Simulation summary

SnGe3 in R3m, +2% biaxial strain in the (11-20) plane, other dimensions held
functional: DFT (PBEsol)
DOS within ~0.2 eV of E$_F$: 0.080 states/eV per atom
energy relative to the unstrained structure: 8.409 meV atom⁻¹
direction-averaged in-plane stress σ$_{ip}$ (positive for tension): 2.609 GPa

PtRhMo$_2$ in Pmm2, (100) in-plane biaxial strain of +1.6%
functional: r2SCAN meta-GGA
DOS within ~0.2 eV of E$_F$: 0.885 states/eV per atom

BaTi2HfO6 in P4/mmm
functional: r2SCAN meta-GGA
DOS within ~0.2 eV of E$_F$: 0.474 states/eV per atom

TiZrHfN$_3$ in P3m1, (0001) in-plane biaxial strain of +2.25%
functional: DFT (PBEsol)
DOS within ~0.2 eV of E$_F$: 0.351 states/eV per atom
energy relative to the unstrained structure: 15.47 meV atom⁻¹
direction-averaged in-plane stress σ$_{ip}$ (positive for tension): 10.24 GPa

Al$_3$Co$_4$Si in R3
functional: DFT (PBEsol)
DOS within ~0.2 eV of E$_F$: 0.827 states/eV per atom
largest local spin magnetic moment μ$_{spin}$: 0.000 Bohr magnetons
near-E$_F$ spin polarization: 0.77 %

VTaCN in R3m, keeping the TaNbCN lattice
functional: DFT (PBEsol)
DOS within ~0.2 eV of E$_F$: 0.498 states/eV per atom
⟨v$_F$⟩: 4.095 10⁵ m/s

Sn$_2$Ga$_3$Ag$_3$ in Pmm2
functional: PBE+SOC
remark: doubtful
DOS within ~0.2 eV of E$_F$: 0.389 states/eV per atom

TaS$_2$, nanosheet, in-plane strain: +4%, biaxial
functional: DFT (PBE)
DOS within ~0.2 eV of E$_F$: 0.872 states/eV per atom
energy relative to the unstrained structure: 47.83 meV atom⁻¹
mean in-plane 2D stress (positive = tensile): 5.396 N/m

PtCoFe$_2$B$_2$ in Fmm2
functional: DFT (PBE)
DOS within ~0.2 eV of E$_F$: 0.843 states/eV per atom
near-E$_F$ spin polarization: -40.97 %
largest local spin magnetic moment μ$_{spin}$: 1.988 Bohr magnetons

InTiScC in P$\bar{6}$m2, strained +1.8% in shear between [0001] and [11$\bar{2}$0]
functional: DFT (PBEsol)
DOS within ~0.2 eV of E$_F$: 0.622 states/eV per atom
energy relative to the unstrained structure: 0.978 meV atom⁻¹
stress in shear: 1.058 GPa

CuO in P6$_3$mc
functional: r2SCAN meta-GGA
DOS within ~0.2 eV of E$_F$: 1.077 states/eV per atom
⟨v$_F$⟩: 2.388 10⁵ m/s

IrSi in Pm$\bar{3}$m, keeping the CoSi lattice
functional: DFT-LDA
DOS within ~0.2 eV of E$_F$: 0.872 states/eV per atom
⟨v$_F$⟩: 4.196 10⁵ m/s

NaS in Pm$\bar{3}$m
functional: PBE+D3(BJ)
DOS within ~0.2 eV of E$_F$: 0.936 states/eV per atom
⟨v$_F$⟩: 4.788 10⁵ m/s

YPt2InP in P4/nmm, at 5 GPa
functional: DFT (PBE)
DOS within ~0.2 eV of E$_F$: 0.595 states/eV per atom

Re2S3Se in P3m1
functional: DFT (PBEsol)
DOS within ~0.2 eV of E$_F$: 0.771 states/eV per atom

CsCl-type HgLi in Pm$\bar{3}$m, uniaxial strain ∥ [110]: +1.5%
functional: r2SCAN meta-GGA
DOS within ~0.2 eV of E$_F$: 0.298 states/eV per atom
⟨v$_F$⟩: 12.50 10⁵ m/s
energy relative to the unstrained structure: 0.337 meV atom⁻¹
uniaxial stress (+ tensile, − compressive): 0.133 GPa